Simulation summary

Within r2SCAN meta-GGA, wurtzite BAs (P63mc) (at 300 K) is found to have a cubic forces at classical thermal displacements percent of harmonic of 11, a four phonon percent of heat carrying phonons scattering of 25 and a tunnelling percent of conductivity of 0.00. trigonal SrMnTeO6 (P312, trigonal) (T = 300 K) was studied in r2SCAN+U, where its cubic forces at classical thermal displacements percent of harmonic equals 13, its four phonon percent of heat carrying phonons scattering equals 5 and its tunnelling percent of conductivity equals 2. orthorhombic Mg6Sn2Ge (Immm, orthorhombic) (T = 600 K) was studied in r2SCAN meta-GGA, where its cubic forces at classical thermal displacements percent of harmonic equals 29, its four phonon percent of heat carrying phonons scattering equals 10 and its tunnelling percent of conductivity equals 11. ZnIn2Te2Se2 (C2) (at 600 K) was studied in r2SCAN+rVV10, where its cubic forces at classical thermal displacements percent of harmonic equals 28, its four phonon percent of heat carrying phonons scattering equals 19 and its tunnelling percent of conductivity equals 5. Within r2SCAN+rVV10, tetragonal AgCuCdSnSe4 (I-4, tetragonal) (T = 300 K) is found to have a cubic forces at classical thermal displacements percent of harmonic of 24, a four phonon percent of heat carrying phonons scattering of 34 and a tunnelling percent of conductivity of 9. Within r2SCAN meta-GGA, EuCO3 (Pnma) (at 300 K) is found to have a cubic forces at classical thermal displacements percent of harmonic of 14, a four phonon percent of heat carrying phonons scattering of 11 and a tunnelling percent of conductivity of 8. trigonal BaAs2O6 (P-31m, trigonal) (T = 300 K) was studied in r2SCAN meta-GGA, where its cubic forces at classical thermal displacements percent of harmonic equals 11, its four phonon percent of heat carrying phonons scattering equals 4 and its tunnelling percent of conductivity equals 2. rhombohedral Co2GeO4 (R-3m, rhombohedral) (T = 600 K) was studied in r2SCAN+U, where its cubic forces at classical thermal displacements percent of harmonic equals 23, its four phonon percent of heat carrying phonons scattering equals 8 and its tunnelling percent of conductivity equals 7. Within r2SCAN meta-GGA, monoclinic GaAl2As3 (Cc, monoclinic) (T = 600 K) is found to have a cubic forces at classical thermal displacements percent of harmonic of 23 and a four phonon percent of heat carrying phonons scattering of 17. tetragonal EuMnSbF (P4/nmm, tetragonal) (T = 300 K) was studied in r2SCAN meta-GGA, where its cubic forces at classical thermal displacements percent of harmonic equals 22, its four phonon percent of heat carrying phonons scattering equals 10 and its tunnelling percent of conductivity equals 2. triclinic SmBO3 (P-1, triclinic) (T = 600 K) was studied in r2SCAN meta-GGA, where its cubic forces at classical thermal displacements percent of harmonic equals 18, its four phonon percent of heat carrying phonons scattering equals 17 and its tunnelling percent of conductivity equals 29. Within r2SCAN meta-GGA, BeGeAsP (Cc) (at 300 K) is found to have a cubic forces at classical thermal displacements percent of harmonic of 14, a four phonon percent of heat carrying phonons scattering of 5 and a tunnelling percent of conductivity of 0.00. Within r2SCAN+rVV10, RbCaAs (P4/nmm) (at 300 K) is found to have a cubic forces at classical thermal displacements percent of harmonic of 19, a four phonon percent of heat carrying phonons scattering of 16 and a tunnelling percent of conductivity of 4. Within r2SCAN+U, trigonal EuFeTeO6 (P-31c, trigonal) (T = 600 K) is found to have a cubic forces at classical thermal displacements percent of harmonic of 21, a four phonon percent of heat carrying phonons scattering of 7 and a tunnelling percent of conductivity of 15. Within r2SCAN meta-GGA, rhombohedral GaRhF6 (R-3, rhombohedral) (T = 300 K) is found to have a cubic forces at classical thermal displacements percent of harmonic of 17, a four phonon percent of heat carrying phonons scattering of 6 and a tunnelling percent of conductivity of 2. rucklidgeite (PbBi2Te4) (T = 300 K) was studied in r2SCAN+rVV10, where its cubic forces at classical thermal displacements percent of harmonic equals 23, its four phonon percent of heat carrying phonons scattering equals 10 and its tunnelling percent of conductivity equals 12. DySI (Pmmn) (at 300 K) was studied in r2SCAN+rVV10, where its cubic forces at classical thermal displacements percent of harmonic equals 19, its four phonon percent of heat carrying phonons scattering equals 23 and its tunnelling percent of conductivity equals 3. Sr5Ca3Te8 (R-3m) (at 300 K) was studied in r2SCAN+rVV10, where its cubic forces at classical thermal displacements percent of harmonic equals 20 and its four phonon percent of heat carrying phonons scattering equals 10. orthorhombic MgZnO2 (Pna2_1, orthorhombic) (T = 300 K) was studied in r2SCAN meta-GGA, where its cubic forces at classical thermal displacements percent of harmonic equals 20, its four phonon percent of heat carrying phonons scattering equals 5 and its tunnelling percent of conductivity equals 1. Within r2SCAN meta-GGA, tetragonal Mg2HgCdS4 (I-42m, tetragonal) (T = 300 K) is found to have a cubic forces at classical thermal displacements percent of harmonic of 24, a four phonon percent of heat carrying phonons scattering of 23 and a tunnelling percent of conductivity of 3. hexagonal Sr3FeN3 (P6_3/m, hexagonal) (T = 300 K) was studied in r2SCAN meta-GGA, where its cubic forces at classical thermal displacements percent of harmonic equals 20, its four phonon percent of heat carrying phonons scattering equals 6 and its tunnelling percent of conductivity equals 4. Sr6Te3Se2S (C2/m) (at 300 K) was studied in r2SCAN+rVV10, where its cubic forces at classical thermal displacements percent of harmonic equals 19, its four phonon percent of heat carrying phonons scattering equals 10 and its tunnelling percent of conductivity equals 4. CoCr2SeS3 (Imm2) (at 600 K) was studied in r2SCAN meta-GGA, where its cubic forces at classical thermal displacements percent of harmonic equals 24, its four phonon percent of heat carrying phonons scattering equals 7 and its tunnelling percent of conductivity equals 3. Within r2SCAN+rVV10, orthorhombic CsSm2CuSe4 (Cmcm, orthorhombic) (T = 300 K) is found to have a cubic forces at classical thermal displacements percent of harmonic of 22, a four phonon percent of heat carrying phonons scattering of 10 and a tunnelling percent of conductivity of 7. orthorhombic BaSbO2Cl (Cmcm, orthorhombic) (T = 600 K) was studied in r2SCAN meta-GGA, where its cubic forces at classical thermal displacements percent of harmonic equals 23, its four phonon percent of heat carrying phonons scattering equals 13 and its tunnelling percent of conductivity equals 10. monoclinic K2Sb4O11 (C2/m, monoclinic) (T = 300 K) was studied in r2SCAN meta-GGA, where its cubic forces at classical thermal displacements percent of harmonic equals 14, its four phonon percent of heat carrying phonons scattering equals 19 and its tunnelling percent of conductivity equals 41. HfZrO4 (P21) (at 600 K) was studied in r2SCAN meta-GGA, where its cubic forces at classical thermal displacements percent of harmonic equals 17, its four phonon percent of heat carrying phonons scattering equals 5 and its tunnelling percent of conductivity equals 15. Ni2SiO4 olivine (T = 600 K) was studied in r2SCAN+U, where its cubic forces at classical thermal displacements percent of harmonic equals 19, its four phonon percent of heat carrying phonons scattering equals 7 and its tunnelling percent of conductivity equals 10. Within r2SCAN+U, monoclinic CuCr(PO4)2 (P2_1/m, monoclinic) (T = 300 K) is found to have a cubic forces at classical thermal displacements percent of harmonic of 14, a four phonon percent of heat carrying phonons scattering of 7 and a tunnelling percent of conductivity of 3. triclinic BaAl2SiS6 (P1, triclinic) (T = 300 K) was studied in r2SCAN meta-GGA, where its cubic forces at classical thermal displacements percent of harmonic equals 16, its four phonon percent of heat carrying phonons scattering equals 12 and its tunnelling percent of conductivity equals 11. rhombohedral CaCrTi(PO4)3 (R3c, rhombohedral) (T = 300 K) was studied in r2SCAN+U, where its cubic forces at classical thermal displacements percent of harmonic equals 13, its four phonon percent of heat carrying phonons scattering equals 30 and its tunnelling percent of conductivity equals 44. triclinic In2CrF6 (P-1, triclinic) (T = 300 K) was studied in r2SCAN+U, where its cubic forces at classical thermal displacements percent of harmonic equals 22, its four phonon percent of heat carrying phonons scattering equals 14 and its tunnelling percent of conductivity equals 23.